Computed values

[MACE-MPA-0 (machine-learned potential)] orthorhombic Na₁₂In₂CuAgO₈ [#38]: volume = 19 Å³ per atom